{"compound": "Li2CdGeS2Te2", "space_group": "No. 42", "method": "r2SCAN", "formation energy [eV per atom]": -0.8}
{"compound": "ordered YOI0.75Br0.25", "space_group": "No. 8", "method": "MACE-MPA-0+D3(BJ) (machine-learned potential)", "shear modulus (Hill average) [GPa]": 15.02, "Young's modulus (Hill average) [GPa]": 37.42, "highest zone-centre vibration of the computed cell [cm⁻¹]": 468.1, "energy of mixing from YOBr and YOI in the R-3m structure [meV/atom]": -0.498, "Poisson's ratio (Hill average)": 0.245}
{"compound": "Pb3SrO4", "space_group": "No. 221", "method": "PBEsol", "bulk modulus [GPa]": 99}
{"compound": "CaNbO3", "space_group": "No. 161", "method": "PBEsol", "lowest optical phonon at the zone centre (negative if imaginary) [cm⁻¹]": 105.1}
{"compound": "Sr6Ag3AlSn2", "space_group": "No. 5", "system": "under uniaxial strain of +1% in the [001] direction", "method": "SevenNet-0 (machine-learned potential)", "remark": "without LO-TO splitting", "highest zone-center phonon frequency [cm⁻¹]": 212}
{"compound": "TaP", "space_group": "No. 63", "method": "r2SCAN+SOC", "density of states within about 0.2 eV of the Fermi level [states/eV per atom]": 0.394, "mean Fermi velocity [10⁵ m/s]": 5.345}
{"compound": "NaAgO2", "space_group": "No. 15", "method": "LDA", "formation energy [eV per atom]": -0.9}
{"compound": "BaPb2SnTe4", "space_group": "No. 10", "method": "PBEsol", "lowest optical phonon at the zone centre (negative if imaginary) [cm⁻¹]": -28.65}
{"compound": "Sc2ZnGeN4", "space_group": "No. 82", "method": "r2SCAN", "mean electron effective mass [electron masses]": 1.27}
{"compound": "CrTiCN", "space_group": "No. 160", "system": "under an applied pressure of 7.5 GPa", "method": "PBEsol", "remark": "without LO-TO splitting", "highest zone-center phonon frequency [cm⁻¹]": 728}
{"compound": "TaMoIr10", "space_group": "No. 12", "method": "PBEsol", "longitudinal speed of sound in a polycrystal [km/s]": 5.598, "transverse speed of sound in a polycrystal [km/s]": 3.257, "elastic Debye temperature [K]": 442.8}
{"compound": "TiGeSi2O8", "space_group": "No. 71", "system": "ε_biax = +1.6% in the (001) plane, all other strains zero", "method": "r2SCAN+D3(BJ)", "energy relative to the unstrained cell [meV/atom]": 11.33, "mean in-plane stress, positive in tension [GPa]": 12.47}
{"compound": "CsKPt3Se4", "space_group": "No. 42", "method": "HSE06", "highest zone-centre vibration of the computed cell [cm⁻¹]": 240.8, "energy of mixing from K2Pt3Se4 and Cs2Pt3Se4 in the Fmmm structure [meV/atom]": 2.581}
{"compound": "ordered Cs0.5K1.5Se", "space_group": "No. 115", "method": "TASK", "mean electron effective mass [electron masses]": 0.41}
{"compound": "ordered Hg0.2Zn0.8S", "space_group": "No. 82", "system": "under biaxial strain of +0.8% in the (001) plane", "method": "HSE06", "theoretical smallest direct gap [eV]": 2.517}
{"compound": "V2CO", "space_group": "No. 160", "method": "r2SCAN", "resistivity times mean free path, ρλ (in the basal plane) [10⁻¹⁶ Ω m²]": 6.759, "resistivity times mean free path, ρλ (along c) [10⁻¹⁶ Ω m²]": 13.68}
{"compound": "InAl2B2N5", "space_group": "No. 44", "method": "HSE06", "theoretical smallest direct gap [eV]": 3.521}
{"compound": "Al4N2PAs", "space_group": "No. 160", "method": "HISS", "volume [Å³ per atom]": 15}
{"compound": "Zn3PdAg", "space_group": "No. 15", "system": "fixed Ni3PdAg cell", "method": "HSE06", "theoretical band gap [eV]": 0.0}
{"compound": "BeZnS2", "space_group": "No. 156", "system": "under uniaxial strain of -1% in the [1-100] direction", "method": "PBEsol on HSE06 bands + spin-orbit coupling", "electron mobility at 300 K (mean over directions) [cm²/(V s)]": 83.33, "electron mobility at 300 K (along the stress) [cm²/(V s)]": 54.68, "electron mobility at 300 K (across the stress, on average) [cm²/(V s)]": 97.65, "hole mobility at 300 K (mean over directions) [cm²/(V s)]": 59.60, "hole mobility at 300 K (along the stress) [cm²/(V s)]": 100.5, "hole mobility at 300 K (across the stress, on average) [cm²/(V s)]": 39.12}
{"compound": "BaZn2AlGe", "space_group": "No. 44", "method": "PET-MAD-S 1.6 (machine-learned potential)", "lowest optical phonon at the zone centre (negative if imaginary) [cm⁻¹]": 74.46}
{"compound": "ordered Mg0.75Hg0.25S", "space_group": "No. 65", "system": "+3.6% shear, axes [100] and [010]", "method": "HSE06", "mean distance to the nearest neighbour [Å]": 2.614, "shortest distance from Mg to its first shell of neighbours [Å]": 2.583, "longest distance from Mg to its first shell of neighbours [Å]": 2.667}
{"compound": "Li2SrSe2", "space_group": "P-3m1", "method": "HSE06", "theoretical band gap [eV]": 3.8}
{"compound": "CaLaTi4Ir6", "space_group": "I4/mmm", "method": "HSE06", "theoretical band gap [eV]": 0.0}
{"compound": "BeHgS2", "space_group": "No. 8", "system": "under biaxial strain of +1.5% in the (001) plane", "method": "r2SCAN+D3(BJ)-ATM", "mean electronic relative permittivity": 6.676, "long-wavelength refractive index (mean over directions)": 2.584}
{"compound": "Sc2SbAsO6", "space_group": "No. 160", "system": "ε_biax = +1.6% in the (10-10) plane, all other strains zero", "method": "PET-OMat-S+D3(BJ) (machine-learned potential)", "lowest optical phonon at the zone centre (negative if imaginary) [cm⁻¹]": 62.48}
{"compound": "Cs3TlF4", "space_group": "No. 160", "method": "PET-MAD-S 1.6 (machine-learned potential)", "formation energy [eV per atom]": -2.6}
{"compound": "YInF6", "space_group": "No. 225", "method": "LDA", "volume [Å³ per atom]": 18}
{"compound": "Co5Pt", "space_group": "No. 65", "method": "HSE06", "remark": "doubtful: the run may have ended in a false, metastable or unconverged electronic or spin state", "lowest optical phonon at the zone centre (negative if imaginary) [cm⁻¹]": -404.8}
{"compound": "CaHgF4", "space_group": "P4/mmm", "system": "1 + 1 superlattice", "method": "PBEsol", "bulk modulus [GPa]": 94}
{"compound": "CeFeGe3", "space_group": "I4mm", "system": "-2% uniaxial strain along [001]", "method": "PBEsol", "energy relative to the unstrained cell [meV/atom]": 3.096, "uniaxial stress, positive in tension [GPa]": -2.650}
{"compound": "Al5N3P2", "space_group": "No. 160", "method": "r2SCAN", "remark": "without LO-TO splitting", "highest zone-center phonon frequency [cm⁻¹]": 762}